DFT results

- C, Si substituting for C in a sheet, 1 in 32: HSE06 hybrid DFT calculated ε(lowest unoccupied) − ε(highest occupied) 0.171 eV
- InGa5As6 [No. 6], Sn_As (site 3 of 6), 16.7% Sn-doped: r2SCAN meta-GGA calculated ε(lowest unoccupied) − ε(highest occupied) 0.000 eV
- W4S5Se3 [P3m1], neutral Se-on-W antisite (site 3 of 4), 36-atom cell: GFN1-xTB (tight binding) calculated ε(lowest unoccupied) − ε(highest occupied) 0.000 eV
- Al2NP [No. 160]: HSE06 hybrid DFT calculated ε(lowest unoccupied) − ε(highest occupied) 0.134 eV
- Sc2Te3 (scandium(III) telluride) [No. 166], V_Sc×, calculated in a cell of 35 atoms: PBE+D3(BJ) (remark: doubtful: the moment doesn't fit the electron count, so bands are partly filled on this k-mesh) calculated ε(lowest unoccupied) − ε(highest occupied) 0.000 eV
- ordered Ge0.375Si0.625 [No. 156], Ge_i×, calculated in a cell of 32 atoms: vdW-DF calculated ε(lowest unoccupied) − ε(highest occupied) 0.000 eV
- H2PbFe2As2O10 [No. 12], Pt_Fe, 16.7% Pt-doped: HSE06 hybrid DFT (remark: not the ground state) calculated ε(lowest unoccupied) − ε(highest occupied) 0.303 eV, total magnetization of the cell 24 μB, largest local spin magnetic moment μ_spin 3.998 μB
- MnCoF4 [Cmm2], neutral Mn-on-Co antisite, 24-atom cell: LAK calculated ε(lowest unoccupied) − ε(highest occupied) 1.374 eV
- CrSiTe3 (chromium silicon telluride), Si_Cr× in a sheet, calculated in a cell of 30 atoms: DFT (PBEsol) calculated ε(lowest unoccupied) − ε(highest occupied) 0.000 eV
- In6N5As [R3]: SCAN calculated ε(lowest unoccupied) − ε(highest occupied) 0.000 eV
- Ge2InSbSe5 [No. 156], Ge_i×, calculated in a cell of 36 atoms: r2SCAN0 (remark: doubtful: the step to a band edge, which was taken from another method's bands, may not hold here) calculated ε(lowest unoccupied) − ε(highest occupied) 0.000 eV
- ordered W0.25Mo0.75S2 [No. 187], Br_S (site 1 of 4), 12.5% Br-doped: vdW-DF calculated ε(lowest unoccupied) − ε(highest occupied) 0.000 eV
- In2B2AsP3 [No. 6]: r2SCAN meta-GGA calculated ε(lowest unoccupied) − ε(highest occupied) 0.190 eV, calculated largest gap near E_F 0.206 eV
- HgZn2SeTe2 [No. 156], Te_Hg×, calculated in a cell of 24 atoms: DFT (PBEsol) (remark: doubtful: the moment doesn't fit the electron count, so bands are partly filled on this k-mesh) calculated ε(lowest unoccupied) − ε(highest occupied) 0.000 eV
- ordered Ga1.5Al0.5S3 [No. 146], Sn_Ga (site 2 of 3), substituted fraction x = 1/9: HSE06+D3(BJ) calculated ε(lowest unoccupied) − ε(highest occupied) 0.000 eV
- ordered InP0.5As0.5 [No. 21], Si_As, in-plane biaxial strain of +1%, (110) orientation (pseudocubic {100}), 1-in-8 substitution: DFT (PBEsol) calculated ε(lowest unoccupied) − ε(highest occupied) 0.000 eV
- Ga3AsSb2 [No. 119], Sb_Ga× (next to 4 Sb), calculated in a cell of 30 atoms: DFT-LDA calculated ε(lowest unoccupied) − ε(highest occupied) 0.000 eV
- ordered ZrNCl0.5Br0.5, substitutional vanadium on the Zr site (site 1 of 2) in a sheet, substituted fraction x = 1/8: HSEsol calculated ε(lowest unoccupied) − ε(highest occupied) 2.142 eV, largest local spin magnetic moment μ_spin 0.998 μB
- CdCl2-type nickel chloride [No. 166], Se_Cl, 12.5% Se doping, -4.5% biaxial strain in the (0001) plane: DFT (PBE) calculated ε(lowest unoccupied) − ε(highest occupied) 0.000 eV
- ordered W0.5Mo0.5Te2 [No. 187], Sc_Mo, substituted fraction x = 1/4: HSE06 hybrid DFT (remark: doubtful: the step to a band edge, which was taken from another method's bands, may not hold here) calculated ε(lowest unoccupied) − ε(highest occupied) 0.000 eV
- WMoS3Se [P3m1], neutral Se vacancy, 24-atom cell: GFN1-xTB (tight binding) (remark: doubtful: it relaxed to a cell whose proportions differ from the given one's by over 8%) calculated ε(lowest unoccupied) − ε(highest occupied) 0.127 eV
- molybdenum trioxide-II, F_O (site 2 of 3), 8.33% F-doped: r2SCAN+rVV10 calculated ε(lowest unoccupied) − ε(highest occupied) 0.000 eV
- HfSnO4 [No. 141], substitutional vanadium on the Hf site, substituted fraction x = 1/4: PBEsol0 calculated ε(lowest unoccupied) − ε(highest occupied) 3.530 eV, total magnetization of the cell 1 μB, largest local spin magnetic moment μ_spin 0.835 μB
- Mo2S3Se [P-3m1], neutral Mo vacancy (next to 6 S), 36-atom cell: PBE+D3(BJ) (remark: doubtful: the moment doesn't fit the electron count, so bands are partly filled on this k-mesh) calculated ε(lowest unoccupied) − ε(highest occupied) 0.000 eV
- ordered Mg0.25Zn0.75O [No. 156], Fe_Zn (site 2 of 3), substituted fraction x = 1/12: HSE06 hybrid DFT calculated ε(lowest unoccupied) − ε(highest occupied) 0.000 eV, total magnetization of the cell 4.003 μB, largest local spin magnetic moment μ_spin 3.590 μB
- ordered MoS0.5Se0.25Te1.25 [No. 6], V_Te× (site 4 of 5), calculated in a cell of 24 atoms: DFT-LDA calculated ε(lowest unoccupied) − ε(highest occupied) 0.000 eV
- ordered Sn0.25Ge0.125Si0.625 [No. 111], Ga_Ge, substituted fraction x = 1/4: DFT (PBEsol) calculated ε(lowest unoccupied) − ε(highest occupied) 0.000 eV, calculated largest gap near E_F 0.277 eV
- Sb6SeTe8 [No. 8]: PBE+D3(BJ) calculated ε(lowest unoccupied) − ε(highest occupied) 0.117 eV
- SnSSe [P3m1], Sb substituting for Se, under -1.2% of biaxial strain in the (0001) plane, 1 in 9: HSEsol calculated ε(lowest unoccupied) − ε(highest occupied) 0.107 eV, largest local spin magnetic moment μ_spin 0.215 μB
- MgTe (magnesium telluride) [No. 139], Al_Mg, 1-in-16 doping, with +1.5% equibiaxial strain parallel to (001): DFT (PBE) calculated ε(lowest unoccupied) − ε(highest occupied) 0.000 eV
- W3MoSe5Te3 [P3m1]: optB88-vdW calculated ε(lowest unoccupied) − ε(highest occupied) 0.125 eV
- Sc3AlIn2N6 [No. 157], V_Sc×, calculated in a cell of 36 atoms: HSE06 hybrid DFT calculated ε(lowest unoccupied) − ε(highest occupied) 0.659 eV, total magnetization of the cell 3 μB, largest local spin magnetic moment μ_spin 0.586 μB